First-principles data

monoclinic In₁₁Sr₃ in C2/m, No. 12, strontium-site potassium (12-fold site), 1 out of 6 by r2SCAN (remark: doubtful: it includes the strain energy of another functional's geometry) → substitution energy 1.0 eV
orthorhombic Sn₃PbSe₄ in Cmmm, No. 65, selenium-site phosphorus (next to 1 Pb and 5 Sn), 1 out of 16 by r2SCAN (remark: doubtful) → substitution energy 1.2 eV